Calculated properties

Crystal & Symmetry & Theory & F_vib including zero-point energy at 50 K [meV/atom] & F_vib including zero-point energy at 100 K [meV/atom] & F_vib including zero-point energy at 200 K [meV/atom] & F_vib including zero-point energy at 298 K [meV/atom] & F_vib including zero-point energy at 600 K [meV/atom] & F_vib including zero-point energy at 1000 K [meV/atom] \\
\hline
monoclinic V2O3 & C2/c, no. 15 & r²SCAN+U & 72 & 72 & 66 & 54 & -19 & -170 \\
orthorhombic ordered Sn0.25Ge0.75O2 & Immm, no. 71 & DFT (r2SCAN) & 80 & 79 & 73 & 61 & -9 & -156 \\
rhombohedral NaH6TeO6F & R3, no. 146 & r²SCAN+rVV10 & 163 & 161 & 155 & 144 & 83 & -41 \\
Ba3Sn2S7 & P21/c & r²SCAN+rVV10 & 30 & 25 & 2 & -31 & -175 & -426 \\
Ag2Nb4O11 & Cc & DFT (r2SCAN) & 62 & 60 & 47 & 27 & -71 & -256 \\
filled skutterudite Ru4LaP12 & - & DFT (r2SCAN) & 53 & 52 & 43 & 25 & -68 & -249 \\
orthorhombic TiSrSi2O7 & Cmcm, no. 63 & DFT (r2SCAN) & 86 & 85 & 76 & 62 & -16 & -170 \\
orthorhombic W3Ti & Immm, no. 71 & DFT (r2SCAN) & 33 & 31 & 14 & -13 & -139 & -365 \\
hexagonal TiFe2Ba3O9 & P6_3mc, no. 186 & r²SCAN+U & 57 & 55 & 44 & 26 & -70 & -253 \\
orthorhombic Co2O3 & Pbca, no. 61 & r²SCAN+U & 91 & 90 & 87 & 78 & 21 & -107 \\
orthorhombic RbLi6B2O6F & Pnma, no. 62 & DFT (r2SCAN) & 88 & 87 & 79 & 65 & -10 & -161 \\
orthorhombic Ni3CuO4 & Cmmm, no. 65 & r²SCAN+U & 58 & 57 & 49 & 32 & -56 & -230 \\
rhombohedral InBi3S6 & R3m, no. 160 & r²SCAN+rVV10 & 28 & 22 & -1 & -34 & -181 & -435 \\
triclinic Li2Rb2SiO4 & P-1, no. 2 & DFT (r2SCAN) & 70 & 67 & 55 & 36 & -58 & -237 \\
monoclinic BaVO6P & P2_1/c, no. 14 & DFT (r2SCAN) & 82 & 80 & 71 & 54 & -28 & -191 \\
monoclinic Y4Te2SeS4 & C2/m, no. 12 & r²SCAN+rVV10 & 31 & 26 & 6 & -25 & -163 & -405 \\
tetragonal HfMnCu2S4 & I-42m, no. 121 & DFT (r2SCAN) & 35 & 30 & 10 & -20 & -154 & -390 \\
trigonal HfNiCl6 & P-31c, no. 163 & r²SCAN+U+rVV10 & 33 & 29 & 9 & -20 & -154 & -391 \\
rhombohedral OsLi4H6 & R-3c, no. 167 & DFT (r2SCAN) & 131 & 130 & 124 & 113 & 54 & -71 \\
Na2CuP & Cmcm & DFT (r2SCAN) & 32 & 28 & 10 & -20 & -152 & -387 \\
triclinic PtSi3As2 & P1, no. 1 & DFT (r2SCAN) & 48 & 45 & 33 & 12 & -94 & -291 \\
orthorhombic YAsTe & Pnma, no. 62 & r²SCAN+rVV10 & 25 & 20 & -2 & -36 & -183 & -437 \\
Li2ZnGeO4 & Pmn21 & DFT (r2SCAN) & 75 & 74 & 67 & 54 & -22 & -177 \\
tetragonal Ag4BaTe3 & P4/mmm, no. 123 & r²SCAN+rVV10 & 11 & 0.0 & -38 & -89 & -288 & -612 \\